amorphous HfO2 with 6.7 OH per nm², surface Hf atom (bonded to 7 O, and to Cl of the adsorbate; 3.3 Å below the adsorbate-free surface's top heavy atom) beside intact adsorbed SiMeCl3, coverage 0.84 per nm² / PBEsol ΔSCF on r2SCAN+rVV10 geometries (remark: its lab check passed, but had no case like this; one small patch, and a learned potential made the glass; its calibration, in a metal, may not carry over; at best metastable, as a reacted form is lower; a bond of the surface opens; less sure for a transition metal in a compound) / E_B(Hf 4f7/2) (adsorbate-free surface E_vac = 0, calibrated to one experimental line) 20.57 eV